Crystal & Space group & Case & Method & Remark & Result \\
\hline
CaRh₂O₄ & Cmcm, #63 & - & PBEsol & - & shear modulus 73 GPa; Young's modulus 194 GPa \\
Mg₃Ni₂(110) slab & P2₁/m, #11 & ISPIN = 1 & r²SCAN & - & surface energy 1.06 J/m² \\
Ca₃CdO₄ & P-3m1, #164 & O vacancy & the study of a defect in HSE06 (with r2SCAN+rVV10's lattice and size correction) & - & defect's donor level by HSE06, below the conduction-band bottom 0.37 eV; distance of the anion vacancy's deepest level from a band edge, by HSE06 0.58 eV \\
MnCu₃As₂ & P4mm, #99 & - & r²SCAN & - & density 7.48 g/cm³; energy above competing phases 42 meV/atom; cohesive energy 3.55 eV/atom; states at Fermi level 0.22 per eV per atom \\
Ni3O4 & Cmmm & - & HSE06 & - & calculated least direct gap 2.53 eV; density 5.77 g/cm³; energy above competing phases 66 meV/atom \\
SrZnSb₂ & Pnma, #62 & - & r2SCAN+rVV10 & - & formation energy -0.69 eV per atom \\
CdPd7BrF15 & R3 & - & r2SCAN0 & - & net magnetic moment 0.08 μB per atom \\
NiGaGe(01-15) slab & R-3m, #166 & ISPIN = 1 & r²SCAN & - & work function 4.62 eV \\
RbCdSF & P6₃mc, #186 & - & r2SCAN+rVV10 & - & shear modulus 14 GPa; Young's modulus 36 GPa \\
Mg₄Hf₇N₁₂(001) slab & C2, #5 & - & r²SCAN & may be polar & surface energy 1.47 J/m² \\
Zn₃BeAlAsS₄ & P1, #1 & - & r²SCAN & - & net magnetic moment 0.00 μB per atom \\
Nb₂Ni₅Cu & Pmm2, #25 & - & r²SCAN & - & formation energy -0.23 eV per atom \\
Zr5In12Sn3 & I4/m & (132) surface & r²SCAN & - & work function 4.02 eV \\
Na₂SrGeS₄ & I-42m, #121 & - & r²SCAN & - & formation energy -1.34 eV per atom \\
Sr2Nb7O10 & I4/mmm & - & r²SCAN & - & density 6.44 g/cm³; energy above competing phases 51 meV/atom; cohesive energy 6.60 eV/atom; states at Fermi level 0.21 per eV per atom \\
ZrTaN₃ & Cmcm, #63 & - & PBEsol & - & shear modulus 155 GPa; Young's modulus 392 GPa \\
NaLiCa₂Mn₂V₄(PO₄)₆ & P1, #1 & - & r2SCAN+U & - & formation energy -2.63 eV per atom \\
NiP & Cmc21 & (100) surface, no spin & r²SCAN & - & surface energy 0.88 J/m² \\
CoScCrO₄ & Imma, #74 & - & r²SCAN & - & net magnetic moment 0.00 μB per atom \\
Cs2KYH6 & P21 & (100) surface & r²SCAN & - & surface energy 0.26 J/m² \\
LiCuAl & P3m1, #156 & - & r²SCAN & - & shear modulus 58.4 GPa; Young's modulus 141 GPa \\
Ce₆TaN₈ & Fm-3m, #225 & - & r²SCAN & - & net magnetic moment 0.28 μB per atom \\
Ti₂RuIr(100) slab & P4/mmm, #123 & - & r²SCAN & - & surface energy 2.26 J/m² \\
TlSr4O5 & I4/m & - & r²SCAN & - & elongation of the equilibrium shape 1; flatness of the equilibrium shape 1.12; share of the equilibrium shape on its main form of face 56 %; mean surface energy of the equilibrium shape 0.52 J/m²; formation energy of a 5 nm particle -2.426 eV per atom; sphericity of the equilibrium shape 0.82 \\